DFT results

Formula; Space group; System; Functional; Result
PuAl3; Pm-3m; +4.5% biaxial strain in the (001) plane; MACE-MPA-0 (machine-learned potential); V/N 20.7 Å3/atom
C₂SiTa; P3m1; -; TPSS; density of electronic states g(E) within roughly 0.4 eV on either side of the Fermi level 0.321 states/eV per atom